DFT results

## tetragonal CsNaWO4 (space group I-4, no. 82)
HSE06 hybrid DFT results
computed least direct gap: 6.29 eV